Simulation summary

According to r2SCAN, an In atom (bonded to 5 O at 2.06 to 2.20 Å) (the higher in coupling of 2 such) in amorphous In-Ga-Zn oxide (In:Ga:Zn = 3:2:1) (defect-free, quenched sample 8) (remark: such values missed their lab check, which had only other elements; a learned potential made the glass) has a ¹¹⁵In C_Q of 282 MHz and an electric-field-gradient (EFG) asymmetry η of 0.51.

At the r2SCAN level, a Ga atom (bonded to 4 O; 3.03 Å from the defect) at an O vacancy (charge +2; the missing O was bonded to 3 Ga; nearest metals Ga at 1.9 Å, Ga at 2.6 Å, Ga at 2.8 Å, Ga at 3.0 Å and Ga at 3.0 Å) in amorphous Ga-Zn-O with Ga:Zn = 5:1 (remark: such values missed their lab check; a learned potential made the glass; includes a lasting rearrangement of the glass) shows a ⁷¹Ga quadrupolar coupling constant C_Q of 22.3 MHz and an electric-field-gradient (EFG) asymmetry η of 0.57.

At the HSE06 level, Al on Hf's site next to Si on Hf's site in HfO2 (Pca21) (in its lowest form at each charge) (remark: not checked against measurements) shows a charge-state transition level (1-/3-) referenced to the VBM of 5.19 eV, a dε(-1/-3)/dP, referenced to the VBM of 25 meV/GPa and a pressure derivative of the (-1/-3) level depth below the conduction-band minimum of -16 meV/GPa.

According to r2SCAN, a Ga atom (neighbours O at 1.82, 1.82 and 1.94 Å; H at 1.63 Å; nearest metal In at 3.10 Å; 1.63 Å from the defect) at an O vacancy holding one H (charge +1; as H on metal; the missing O was bonded to 1 In and 2 Ga; nearest metals Ga at 1.7 Å, Ga at 2.2 Å, In at 2.3 Å, In at 3.0 Å and Zn at 3.4 Å) in amorphous mixed oxide of indium, gallium and zinc in the atomic proportions 2:1:1 (remark: not checked against measurements; a learned potential made the glass; without the cell's charged background, about 0.2 eV higher per unit of positive charge; with the core hole its sign may differ) has an initial-state ΔBE(Ga 1s) vs. the Ga mean in the defect-free film of 0.19 eV and a defect-induced initial-state shift in the Ga 1s binding energy of the same atom of 0.39 eV.

According to HSE06, nitrogen vacancy (V_N) in the vicinity of the HfO2/GaN(0001) interface (0.9 Å into the GaN from interface 2 (N-face (000-1) GaN against HfO2), site bonded to 3 Ga + 1 Hf) (remark: one site in one model; the defect moves or rebonds away from this site; this method missed its lab check) has an isotropic Hf-177 hyperfine coupling constant of the atom with the largest spin density, charge state +2 of 170.4 MHz.

According to DD-PBE0 on HSE06 geometries, the Ca–Mg complex (Ca_Al–Mg_Al) in wurtzite aluminium nitride (charge +1, spin 3/2, about Cs symmetry, nucleus: Al with 4 N at 1.85 to 1.95 Å, 4.08 Å from the atom with the most spin, mean of 2 alike) (remark: a state with opposed spins is lower; the ground state is unsure) has a ²⁷Al CQ of 11.1 MHz and a Voronoi atomic spin population ρ of -0.002 electrons.

According to optB88-vdW//rev-vdW-DF2, PH3(ads) → PH2(ads) + H(ads) on Al/Cu-terminated θ-CuAl2(101) (remark: the same calculation in rev-vdW-DF2 missed its lab check) has a reaction barrier measured from the adsorbed reactant of 0.77 eV and an ETS − E(gas-phase reactant) of 0.20 eV.

According to r2SCAN, an O atom (bonded to 2 Ga and 1 Zn; 3.62 Å from the defect) at interstitial H (charge +1; as a hydroxyl; nearest metals Ga at 2.4 Å, Ga at 2.4 Å, Ga at 2.8 Å, Zn at 3.0 Å and Ga at 3.1 Å) in amorphous mixed oxide of indium, gallium and zinc in the atomic proportions 1:4:1 (remark: such values missed their lab check; a learned potential made the glass) has a ¹⁷O NMR quadrupolar coupling parameter C_Q of 5.85 MHz and an electric-field-gradient (EFG) asymmetry η of 0.72.

At the DD-PBE0 on HSE06 geometries level, the Al–C complex (Al_Zr–C_O) in ordered Hf0.5Zr0.5O2 (Pc) (polar orthorhombic phase, Hf and Zr in alternate (001) planes, charge 0, spin 1/2, on the O site with 1 Hf and 2 Zr at a mean 2.11 Å, about C1 symmetry, nucleus: Hf with 7 O at 2.03 to 2.84 Å and 1 C at 2.31 Å, 2.31 Å from the atom with the most spin) (remark: the isotropic part lacks core polarization) shows an isotropic hyperfine coupling constant of ¹⁷⁷Hf of -26.1 MHz and a ¹⁷⁷Hf dipolar HFC A_dip (A∥ = A_iso + 2A_dip) of 0.50 MHz.

According to HSE06, a Ga atom (bonded to 4 N at 1.89 to 1.92 Å; 1.9 Å from the defect's centre; 1.5 Å into the GaN from the interface at the N face (000-1) of GaN) at an N dangling bond (backed by three Ga) (charge 0; spin moment 1 μB; 1.1 Å into the GaN from the interface at the N face (000-1) of GaN) in a stack of SiO2/GaN stack with interfaces on the polar GaN faces (remark: one small model of the interface) has a ground-state intrinsic atomic orbital charge q_IAO of Ga of 0.86 e.

At the LAK on r2SCAN geometries level, an O atom (bonded to 1 In and 2 Zn; 3.00 Å from the defect) at interstitial H (charge -1; as H on metal; nearest metals Zn at 1.8 Å, In at 1.9 Å, Zn at 2.3 Å, Zn at 2.9 Å and In at 3.5 Å) in amorphous In-Zn-O with In:Zn = 2:1 (remark: such values missed their lab check; a learned potential made the glass; usually not the lowest form at this charge) shows a ¹⁷O NMR quadrupolar coupling parameter C_Q of -2.67 MHz.

According to r2SCAN+rVV10, Ge(111) with one H on every top Ge atom after H→Br exchange of 2.4 per nm² (lateral cell area of 1.25 nm²) has a number of back bonds broken in the simulation cell of 0.